We ran r2SCAN on Al3InP3N (P3m1) and found that its ΔH_f is -0.55 eV atom⁻¹. When Li2CaCl2Br2 (Cmmm) is calculated with LDA (remark: doubtful: it includes the strain energy of another functional's geometry), the ΔH_f is -2.10 eV atom⁻¹.